[r2SCAN] La3Au8Al3 [C2/m]: Al 3p electron count per atom (filled states) = 2.4, Al 3p-band center vs. E_F (occupied states) = -3.30 eV
[r2SCAN] Na2Sc2TiSe6 [C2/m]: Sc 3d electron count per atom (filled states) = 1.6, Ti 3d electron count per atom (filled states) = 2.5, VBM-referenced center of mass of the occupied Ti 3d partial DOS = -2.77 eV, Se 4p electron count per atom (filled states) = 4.8, VBM-referenced center of mass of the occupied Se 4p partial DOS = -2.38 eV
[r2SCAN+rVV10] PaBa2Rb3S6 [C2/m]: Rb 4p electron count per atom (filled states) = 6.0, VBM-referenced center of mass of the occupied Rb 4p partial DOS = -10.01 eV, Ba 5p electron count per atom (filled states) = 6.0, VBM-referenced center of mass of the occupied Ba 5p partial DOS = -11.53 eV, Pa 6d electron count per atom (filled states) = 2.8, Pa 5f electron count per atom (filled states) = 1.6
[r2SCAN] AgInW2O8 (silver indium tungsten oxide) [P2/c]: W 5d electron count per atom (filled states) = 3.1, VBM-referenced center of mass of the occupied W 5d partial DOS = -5.11 eV, O 2p electron count per atom (filled states) = 4.8, VBM-referenced center of mass of the occupied O 2p partial DOS = -3.58 eV
[r2SCAN] Sc8CP3S3 [R-3m]: Sc 3d electron count per atom (filled states) = 1.9, Sc 3d-band center vs. E_F (occupied states) = -3.02 eV, C 2p electron count per atom (filled states) = 3.5, C 2p-band center vs. E_F (occupied states) = -2.57 eV, P 3p electron count per atom (filled states) = 4.1, P 3p-band center vs. E_F (occupied states) = -3.38 eV
[r2SCAN] SnPd3Ba [Imma]: Ba 5p electron count per atom (filled states) = 6.0, Ba 5p-band center vs. E_F (occupied states) = -13.68 eV, Pd 4d electron count per atom (filled states) = 9.5, Pd 4d-band center vs. E_F (occupied states) = -2.79 eV, Sn 5s electron count per atom (filled states) = 1.4, Sn 5s-band center vs. E_F (occupied states) = -7.95 eV
[r2SCAN] Am3Ga4LaO12 [Pm]: Ga 4p electron count per atom (filled states) = 0.7, VBM-referenced center of mass of the occupied Ga 4p partial DOS = -5.50 eV, Am 6d electron count per atom (filled states) = 1.1, VBM-referenced center of mass of the occupied Am 6d partial DOS = -4.50 eV, Am 5f electron count per atom (filled states) = 6.2, VBM-referenced center of mass of the occupied Am 5f partial DOS = -0.85 eV
[r2SCAN] Pd8SbSe2 [C2/m]: Pd 4d electron count per atom (filled states) = 9.3, Pd 4d-band center vs. E_F (occupied states) = -2.82 eV, Sb 5s electron count per atom (filled states) = 1.6, Sb 5s-band center vs. E_F (occupied states) = -10.28 eV, Sb 5p electron count per atom (filled states) = 3.0, Sb 5p-band center vs. E_F (occupied states) = -5.02 eV